Q: What does r2SCAN+rVV10 give for the (100) surface of rock-salt SrTe in Fm-3m?
A: The surface energy σ is 0.43 J/m².